Relaxed structures from a DFT study of interstitial N in C (Fd-3m)

They can include metastable forms, forms that only their symmetry keeps from distorting, and reference structures, such as a clean host or a free molecule. Many lattices were held, and may come from another functional. Learned potentials proposed many of the starting structures, and made any amorphous part.

A supercell with the defect (96 C and 1 N atoms, charge -1), relaxed in r2SCAN:
97
Lattice="-7.1196 3.5598 3.5598 -7.1196 -5.3397 1.7799 0 1.7799 8.8994" pbc="T T T"
C -4.011 -2.211 1.343
C -2.224 -0.444 1.34
C -6.67 -4.892 2.219
C -4.896 -3.115 2.226
C -3.135 -1.324 2.24
C -4.9 0.444 2.248
C -1.337 0.445 2.229
C -7.556 -4.001 3.123
C -5.786 -2.23 3.126
C -7.567 -0.444 3.114
C -4.018 -0.45 3.134
C -5.787 1.335 3.114
C -2.215 1.337 3.12
C -10.23 -3.115 4.006
C -6.656 -3.122 4.026
C -8.452 -1.332 4.014
C -4.928 -1.338 4.033
C -3.124 0.443 4.012
C -6.681 0.482 3.977
C -8.458 2.235 4.005
C -4.895 2.227 3.985
C -5.809 -0.361 4.85
C -11.122 -2.216 4.877
C -7.528 -2.198 4.931
C -2.265 -0.475 4.906
C -9.356 -0.43 4.889
C -7.577 1.353 4.884
C -3.995 1.355 4.885
C -5.78 3.097 4.868
C -4.071 -2.261 4.955
C -6.716 -1.119 5.747
C -8.435 -3.12 5.804
C -10.233 -1.332 5.774
C -3.158 -1.35 5.812
C -1.375 0.391 5.788
C -8.508 0.496 5.786
C -4.886 0.496 5.771
C -6.685 2.224 5.772
C -3.095 2.226 5.776
C -7.613 -4.115 6.685
N -5.784 -2.884 6.668
C -9.327 -2.221 6.667
C -5.788 -1.611 6.68
C -11.126 -0.458 6.669
C -7.616 -0.351 6.651
C -3.958 -0.356 6.694
C -9.383 1.35 6.683
C -2.194 1.347 6.673
C -5.783 1.358 6.67
C -7.58 3.09 6.669
C -12.012 -1.388 7.526
C -8.427 -1.329 7.533
C -6.693 -3.361 7.583
C -4.862 -1.114 7.605
C -10.257 0.429 7.58
C -6.692 0.498 7.576
C -3.075 0.496 7.565
C -8.487 2.218 7.572
C -4.886 2.221 7.564
C -6.694 3.937 7.551
C -11.101 -2.248 8.443
C -7.488 -2.24 8.39
C -12.892 -0.557 8.403
C -9.327 -0.464 8.45
C -5.761 -0.346 8.505
C -7.578 1.348 8.462
C -3.985 1.354 8.465
C -5.782 3.083 8.46
C -8.41 -3.119 9.324
C -10.186 -1.389 9.34
C -6.643 -1.325 9.32
C -11.996 0.189 9.321
C -8.459 0.439 9.343
C -3.095 2.224 9.349
C -4.895 0.5 9.387
C -6.685 2.217 9.36
C -9.299 -2.247 10.224
C -5.779 -2.22 10.223
C -11.067 -0.554 10.222
C -7.555 -0.451 10.224
C -9.36 1.324 10.235
C -7.577 3.091 10.246
C -3.987 3.092 10.247
C -5.781 1.352 10.263
C -11.997 -1.397 11.143
C -8.443 -1.335 11.121
C -10.256 0.439 11.106
C -6.676 0.441 11.132
C -8.469 2.211 11.128
C -6.673 3.966 11.152
C -9.344 -0.44 12.014
C -11.161 1.368 11.976
C -9.342 3.125 12.012
C -7.55 4.891 12.011
C -12.911 -0.542 12.059
C -12.034 0.447 12.881
C -10.252 2.234 12.893

A supercell with the defect (96 C and 1 N atoms, charge -1), relaxed in HSE06:
97
Lattice="-7.1196 3.5598 3.5598 -7.1196 -5.3397 1.7799 0 1.7799 8.8994" pbc="T T T"
C -4.011 -2.211 1.342
C -2.224 -0.444 1.34
C -6.67 -4.892 2.219
C -4.896 -3.115 2.226
C -3.135 -1.324 2.239
C -4.899 0.444 2.248
C -1.336 0.445 2.229
C -7.557 -4.001 3.123
C -5.786 -2.23 3.126
C -7.567 -0.444 3.115
C -4.018 -0.45 3.134
C -5.786 1.336 3.114
C -2.215 1.337 3.12
C -10.23 -3.115 4.006
C -6.656 -3.122 4.026
C -8.451 -1.332 4.014
C -4.928 -1.339 4.033
C -3.124 0.443 4.012
C -6.681 0.482 3.977
C -8.457 2.235 4.005
C -4.895 2.227 3.986
C -11.122 -2.216 4.877
C -7.529 -2.198 4.931
C -2.265 -0.475 4.905
C -9.355 -0.43 4.889
C -5.808 -0.361 4.85
C -7.577 1.352 4.885
C -3.995 1.355 4.885
C -5.78 3.097 4.869
C -4.071 -2.262 4.955
C -6.718 -1.119 5.745
C -8.435 -3.121 5.804
C -10.233 -1.332 5.774
C -3.158 -1.35 5.812
C -1.375 0.391 5.788
C -8.508 0.496 5.786
C -4.886 0.494 5.771
C -6.684 2.224 5.773
C -3.095 2.226 5.775
C -7.613 -4.114 6.684
N -5.784 -2.884 6.668
C -9.328 -2.221 6.667
C -5.788 -1.61 6.68
C -11.126 -0.458 6.669
C -7.616 -0.351 6.652
C -3.958 -0.356 6.693
C -9.384 1.35 6.683
C -2.194 1.348 6.672
C -5.783 1.358 6.671
C -7.581 3.09 6.669
C -12.012 -1.388 7.526
C -8.427 -1.329 7.533
C -6.693 -3.36 7.582
C -4.86 -1.114 7.607
C -10.257 0.43 7.58
C -6.691 0.497 7.575
C -3.075 0.496 7.565
C -8.487 2.218 7.571
C -4.886 2.221 7.564
C -6.694 3.938 7.551
C -11.102 -2.248 8.443
C -7.489 -2.241 8.39
C -12.894 -0.556 8.403
C -9.327 -0.464 8.45
C -5.762 -0.346 8.505
C -7.578 1.348 8.462
C -3.985 1.354 8.465
C -5.782 3.083 8.459
C -8.409 -3.118 9.323
C -10.186 -1.389 9.34
C -6.643 -1.325 9.32
C -11.996 0.19 9.321
C -8.459 0.439 9.343
C -3.095 2.224 9.349
C -4.894 0.5 9.387
C -6.685 2.218 9.359
C -9.299 -2.247 10.224
C -5.78 -2.221 10.224
C -11.068 -0.553 10.223
C -7.555 -0.451 10.224
C -9.36 1.324 10.235
C -7.577 3.092 10.246
C -3.987 3.092 10.248
C -5.782 1.352 10.263
C -11.997 -1.396 11.143
C -8.443 -1.335 11.121
C -10.256 0.438 11.107
C -6.676 0.441 11.131
C -8.469 2.211 11.128
C -6.674 3.966 11.152
C -9.344 -0.44 12.014
C -11.161 1.368 11.976
C -9.342 3.125 12.012
C -7.551 4.891 12.011
C -12.911 -0.541 12.059
C -12.034 0.447 12.881
C -10.252 2.234 12.893

A supercell with the defect (96 C and 1 N atoms, charge -1), relaxed in PBEsol:
97
Lattice="-7.1196 3.5598 3.5598 -7.1196 -5.3397 1.7799 0 1.7799 8.8994" pbc="T T T"
C -4.011 -2.211 1.343
C -2.224 -0.444 1.341
C -6.67 -4.892 2.219
C -4.896 -3.115 2.227
C -3.136 -1.324 2.24
C -4.9 0.445 2.249
C -1.336 0.445 2.229
C -7.556 -4.001 3.123
C -5.786 -2.23 3.126
C -7.567 -0.444 3.114
C -4.018 -0.45 3.134
C -5.786 1.335 3.114
C -2.215 1.337 3.12
C -10.229 -3.115 4.006
C -6.657 -3.122 4.026
C -8.452 -1.332 4.014
C -4.928 -1.338 4.033
C -3.124 0.443 4.012
C -6.682 0.483 3.976
C -8.458 2.236 4.005
C -4.895 2.227 3.985
C -5.807 -0.361 4.849
C -11.122 -2.215 4.877
C -7.529 -2.198 4.931
C -2.266 -0.476 4.906
C -9.356 -0.43 4.888
C -7.578 1.352 4.884
C -3.994 1.355 4.884
C -5.78 3.096 4.868
C -4.073 -2.26 4.957
C -6.721 -1.119 5.741
C -8.435 -3.121 5.804
C -3.159 -1.35 5.812
C -10.233 -1.332 5.774
C -1.376 0.39 5.789
C -8.509 0.497 5.785
C -4.886 0.494 5.771
C -6.685 2.223 5.772
C -3.094 2.226 5.775
C -7.614 -4.115 6.683
N -5.784 -2.886 6.668
C -9.327 -2.22 6.667
C -5.789 -1.606 6.681
C -11.126 -0.458 6.669
C -7.617 -0.351 6.653
C -3.957 -0.357 6.692
C -9.385 1.35 6.683
C -2.193 1.348 6.672
C -5.783 1.357 6.67
C -7.581 3.089 6.669
C -12.011 -1.39 7.525
C -8.427 -1.329 7.533
C -6.696 -3.36 7.585
C -4.856 -1.114 7.611
C -10.257 0.429 7.581
C -6.691 0.497 7.575
C -3.074 0.497 7.566
C -8.487 2.218 7.572
C -4.885 2.221 7.564
C -6.694 3.938 7.551
C -11.101 -2.248 8.443
C -7.486 -2.239 8.387
C -12.894 -0.557 8.402
C -9.327 -0.464 8.449
C -5.762 -0.345 8.507
C -7.579 1.348 8.462
C -3.985 1.355 8.465
C -5.782 3.084 8.46
C -8.409 -3.119 9.323
C -10.185 -1.39 9.339
C -6.643 -1.325 9.319
C -11.993 0.19 9.318
C -8.46 0.439 9.343
C -3.094 2.224 9.349
C -4.893 0.502 9.388
C -6.685 2.218 9.36
C -9.298 -2.248 10.224
C -5.779 -2.221 10.224
C -11.066 -0.554 10.224
C -7.555 -0.451 10.224
C -9.361 1.324 10.235
C -7.577 3.092 10.247
C -3.986 3.092 10.248
C -5.782 1.353 10.264
C -11.997 -1.396 11.143
C -8.442 -1.335 11.121
C -10.256 0.438 11.107
C -6.676 0.442 11.131
C -8.47 2.211 11.128
C -6.674 3.965 11.152
C -9.344 -0.44 12.013
C -11.161 1.368 11.976
C -9.342 3.125 12.012
C -7.55 4.891 12.011
C -12.909 -0.541 12.06
C -12.034 0.447 12.88
C -10.252 2.234 12.893

A supercell with the defect (96 C and 1 N atoms, charge -1), relaxed in RPBE:
97
Lattice="-7.1196 3.5598 3.5598 -7.1196 -5.3397 1.7799 0 1.7799 8.8994" pbc="T T T"
C -4.011 -2.211 1.343
C -2.224 -0.444 1.341
C -6.67 -4.892 2.219
C -4.896 -3.115 2.226
C -3.136 -1.324 2.24
C -4.9 0.444 2.249
C -1.336 0.445 2.229
C -7.556 -4.001 3.123
C -5.786 -2.23 3.126
C -7.567 -0.445 3.114
C -4.018 -0.45 3.134
C -5.786 1.335 3.114
C -2.215 1.337 3.12
C -10.229 -3.115 4.006
C -6.657 -3.122 4.025
C -8.452 -1.333 4.014
C -4.927 -1.339 4.033
C -3.124 0.443 4.012
C -6.682 0.482 3.976
C -8.458 2.235 4.005
C -4.895 2.227 3.985
C -5.807 -0.362 4.849
C -11.122 -2.215 4.877
C -7.529 -2.199 4.93
C -2.266 -0.476 4.905
C -9.356 -0.43 4.888
C -7.578 1.352 4.884
C -3.994 1.355 4.885
C -5.78 3.097 4.868
C -4.072 -2.26 4.956
C -6.721 -1.12 5.742
C -8.435 -3.121 5.803
C -3.159 -1.35 5.812
C -10.233 -1.332 5.774
C -1.376 0.39 5.789
C -8.509 0.497 5.785
C -4.886 0.494 5.771
C -6.685 2.223 5.772
C -3.094 2.226 5.775
C -7.614 -4.114 6.683
N -5.784 -2.886 6.668
C -9.327 -2.22 6.667
C -5.789 -1.606 6.681
C -11.125 -0.458 6.669
C -7.617 -0.351 6.653
C -3.957 -0.357 6.692
C -9.384 1.35 6.683
C -2.193 1.348 6.672
C -5.783 1.357 6.67
C -7.581 3.089 6.669
C -12.011 -1.389 7.525
C -8.427 -1.329 7.533
C -6.697 -3.36 7.586
C -4.857 -1.115 7.611
C -10.257 0.429 7.581
C -6.691 0.497 7.575
C -3.075 0.497 7.566
C -8.487 2.218 7.572
C -4.885 2.221 7.564
C -6.694 3.938 7.551
C -11.101 -2.248 8.443
C -7.486 -2.238 8.388
C -12.894 -0.557 8.401
C -9.327 -0.464 8.449
C -5.762 -0.346 8.507
C -7.579 1.348 8.462
C -3.985 1.355 8.465
C -5.782 3.084 8.46
C -8.409 -3.118 9.323
C -10.185 -1.389 9.339
C -6.643 -1.325 9.32
C -11.992 0.191 9.317
C -8.46 0.439 9.343
C -3.094 2.224 9.349
C -4.894 0.501 9.388
C -6.685 2.218 9.36
C -9.298 -2.248 10.224
C -5.779 -2.221 10.224
C -11.066 -0.553 10.224
C -7.555 -0.451 10.224
C -9.361 1.324 10.235
C -7.577 3.092 10.246
C -3.986 3.092 10.248
C -5.782 1.353 10.264
C -11.997 -1.396 11.143
C -8.442 -1.335 11.121
C -10.256 0.438 11.107
C -6.676 0.442 11.131
C -8.47 2.211 11.128
C -6.674 3.965 11.153
C -9.343 -0.44 12.013
C -11.161 1.367 11.976
C -9.342 3.125 12.012
C -7.551 4.891 12.011
C -12.91 -0.541 12.061
C -12.033 0.447 12.881
C -10.252 2.234 12.893
